1. amorphous InGaZnO4, O atom (bonded to 1 In and 2 Ga; 3.35 Å from the defect) at an O vacancy holding one H (charge +1; as H on metal; the missing O was bonded to 1 In, 1 Ga and 2 Zn; nearest metals Ga at 1.9 Å, In at 2.3 Å, Zn at 2.6 Å, Zn at 3.1 Å and In at 3.6 Å): r²SCAN (remark: not checked against measurements; a learned potential made the glass; includes a lasting rearrangement of the glass; without the cell's charged background, about 0.2 eV higher per unit of positive charge; with the core hole its sign may differ) O 1s BE shift (initial state only) vs. mean O BE of the defect-free film 0.14 eV, initial-state contribution to the O 1s binding energy shift, referenced to the same atom with no defect present 0.06 eV